Calculated properties

Calculations on the reaction O-[C4H12NSi]* + Ru(dmpd)2 → O-Ru(dmpd)* + [C4H12NSi]dmpd (Ru(dmpd)2 = bis(2,4-dimethylpentadienyl)ruthenium) at a full inhibitor layer of bis(dimethylamino)dimethylsilane (bound by SiMe2(NMe2)2 + H* → SiC4H12N* + C2H7N; 0.7 per nm²) on methylated amorphous SiO2 as a model for SiOCH, with 2.8 Si–CH3 nm⁻² and 1.4 OH nm⁻² (simulation cell cross-section 1.45 nm²) with r2SCAN+rVV10 (remark: not checked against measurements; from a constrained structure, not a true saddle; one patch of a glass that a learned potential made; the slab may have a lower form) yield a transition-state energy (relative to the separated reactants) of 4.02 eV and an activation barrier (from the adsorbed state) of 4.75 eV.
Calculations on the reaction [C6H5S]* + HfCp(NMe2)3 → NMe2* + [C6H5S]Hf(C5H5)(NMe2)2 (HfCp(NMe2)3 = (cyclopentadienyl)tris(dimethylamido)hafnium) at a full inhibitor layer of benzenethiol (bound by PhSH + OH* → C6H5S* + H2O; 4.2 per nm²) on a-HfO2 (6.7 OH/nm²) (simulation cell cross-section 1.19 nm²) with ωB97M-V//r2SCAN+rVV10 (remark: not checked against measurements; a higher saddle may lie on the way; from a constrained structure, not a true saddle; one patch of a glass that a learned potential made) yield a transition-state energy (relative to the separated reactants) of 2.10 eV and an activation barrier (from the adsorbed state) of 3.05 eV.
With rev-vdW-DF2//r2SCAN+rVV10, we obtain for the reaction Ru(tmm)(CO)3 → Ru(tmm)(CO)2* + CO* (Ru(tmm)(CO)3 = tricarbonyl(trimethylenemethane)ruthenium) at a full inhibitor layer of aniline (bound by aniline → C6H6N* + ½ H2; 1.9 per nm²), less one molecule per cell, on clean (0001) surface of ruthenium (simulation cell cross-section 1.57 nm²) (remark: not checked against measurements) a transition-state energy (relative to the separated reactants) of -3.33 eV, an activation barrier (from the adsorbed state) of 0.06 eV, a shift of the transition-state energy by the inhibitor (inhibited less uninhibited surface, each at its best site) of 0.00 eV and a reaction energy (from the separated reactants to the adsorbed products) of -3.57 eV.
Calculations on the reaction O-H* + MoO2Cl2 → O-MoO2Cl* + HCl at a full inhibitor layer of acetylacetone (enol) (bound by Hacac + OH* → C5H7O2* + H2O; 3.6 per nm²) on amorphous Al2O3 with 7.2 OH per nm² (1.11 nm² cell) with HSE06-D3(BJ)//r2SCAN+rVV10 (remark: not checked against measurements; one patch of a glass that a learned potential made; the slab has a lower form) yield a transition-state energy (relative to the separated reactants) of 0.80 eV, an activation barrier (from the adsorbed state) of 1.26 eV, a reaction energy (from the separated reactants to the adsorbed products) of 0.54 eV and a reaction energy (from the separated reactants to the separated products) of 0.77 eV.
With rev-vdW-DF2//r2SCAN+rVV10, we obtain for the reaction HfCp2Cl2 → C10H9Cl2Hf* + H* (by C-H scission; HfCp2Cl2 = dichlorobis(cyclopentadienyl)hafnium) at a full inhibitor layer of aniline (bound by aniline → C6H6N* + ½ H2; 2.0 per nm²) on bare W(110) (1.48 nm² cell) (remark: not checked against measurements) a transition-state energy (relative to the separated reactants) of -0.26 eV, an activation barrier (from the adsorbed state) of 0.62 eV, a shift of the transition-state energy by the inhibitor (inhibited less uninhibited surface, each at its best site) of 1.61 eV and a reaction energy (from the separated reactants to the adsorbed products) of -1.13 eV.
Calculations on the reaction Mo(NMe2)4 → C8H23MoN4* + H* (by C-H scission, on the surface's metal atoms; Mo(NMe2)4 = tetrakis(dimethylamido)molybdenum) at a full inhibitor layer of acetylacetone (enol) (bound by Hacac → C5H7O2* + ½ H2; 3.4 per nm²) on clean (100)-oriented TiN surface (simulation cell cross-section 1.78 nm²) with r2SCAN+rVV10 (remark: not checked against measurements; from a constrained structure, not a true saddle; its electronic state is in doubt) yield a transition-state energy (relative to the separated reactants) of 3.04 eV, an activation barrier (from the adsorbed state) of 3.60 eV and a shift of the transition-state energy by the inhibitor (inhibited less uninhibited surface, each at its best site) of 6.01 eV.
With HSE06-D3(BJ)//r2SCAN+rVV10, we obtain for the reaction N-H* + Hf(NMe2)4 → N-Hf(NMe2)3* + HNMe2 (Hf(NMe2)4 = tetrakis(dimethylamido)hafnium) at a full inhibitor layer of 2,2,6,6-tetramethyl-3,5-heptanedione (enol) (bound by Hthd + NH2* → C11H19O2* + NH3; 1.7 per nm²) on amorphous Si3N4 with 4.3×10¹⁴ cm⁻² NH2 and 4.3×10¹⁴ cm⁻² NH (simulation cell cross-section 1.16 nm²) (remark: not checked against measurements; from a constrained structure, not a true saddle; its edge-sharing tetrahedra may be unusually reactive; one patch of a glass that a learned potential made; the slab has a lower form) a transition-state energy (relative to the separated reactants) of 5.55 eV, an activation barrier (from the adsorbed state) of 6.24 eV and a shift of the transition-state energy by the inhibitor (inhibited less uninhibited surface, each at its best site) of 6.48 eV.
Calculations on the reaction O-H* + Hf(NMe2)4 → O-Hf(NMe2)3* + HNMe2 (Hf(NMe2)4 = tetrakis(dimethylamido)hafnium) at a full inhibitor layer of acetylacetone (enol) (bound by Hacac + OH* → C5H7O2* + H2O; 2.8 per nm²) on wurtzite CoO(0001) with 5.7 bridging OH per nm² (a model of cobalt's native oxide) (1.40 nm² cell) with HSE06-D3(BJ)//r2SCAN+rVV10 (remark: not checked against measurements; from a constrained structure, not a true saddle; the true top may be higher) yield a transition-state energy (relative to the separated reactants) of 1.05 eV and an activation barrier (from the adsorbed state) of 1.76 eV.
With rev-vdW-DF2//r2SCAN+rVV10, we obtain for the reaction Mo(NMe2)4 → C8H23MoN4* + H* (by C-H scission; Mo(NMe2)4 = tetrakis(dimethylamido)molybdenum) at a full inhibitor layer of acetylacetone (enol) (bound by Hacac → C5H7O2* + ½ H2; 3.3 per nm²), less one molecule per cell, on clean (110) surface of molybdenum (simulation cell cross-section 1.54 nm²) (remark: not checked against measurements; an unconfirmed saddle) a transition-state energy (relative to the separated reactants) of 0.16 eV, an activation barrier (from the adsorbed state) of 0.99 eV and a shift of the transition-state energy by the inhibitor (inhibited less uninhibited surface, each at its best site) of 3.70 eV.
With rev-vdW-DF2//r2SCAN+rVV10, we obtain for the reaction O-H* + MoF6 → O-MoF5* + HF on Cu2O(100) with 5.6×10¹⁴ cm⁻² bridging OH (copper native oxide model) (simulation cell cross-section 1.43 nm²) (remark: r2SCAN+rVV10 missed its lab check on barriers; a spin crossing wasn't calculated) a transition-state energy (relative to the separated reactants) of -0.46 eV.
With rev-vdW-DF2 on r2SCAN+rVV10 geometries, we obtain for the reaction Si-O + NH3 → Si-NH2 + H-O of one molecule with one Si-O bond in methylated silica glass (SiCOH) with three Si atoms per methyl group (simulation cell Si30C10O55H30) (single reaction site picked for a low TS: breaking bond 1.62 Å, first shell of attacked Si 4 O, first shell of leaving O 2 Si, angle at leaving atom 122°) (remark: barely checked against measurements; the glass is a bond-switching model; probably about 0.2 eV too low, to judge by coupled cluster on molecules) a transition-state energy (relative to the free gas and the empty glass) of 0.76 eV.
With r2SCAN+rVV10, we obtain for the reaction O-H* + MoO2Cl2 → O-MoO2Cl* + HCl at a full inhibitor layer of butanal (bound by butanal + H* → C4H9O*; 3.0 per nm²), less one molecule per cell, on hydroxylated monoclinic ZrO2 (-111) surface with a bridging OH density of 4.5 nm⁻² (simulation cell cross-section 1.33 nm²) (remark: not checked against measurements; from a constrained structure, not a true saddle; the products lie above the transition state) a transition-state energy (relative to the separated reactants) of -1.42 eV and a shift of the transition-state energy by the inhibitor (inhibited less uninhibited surface, each at its best site) of 0.75 eV.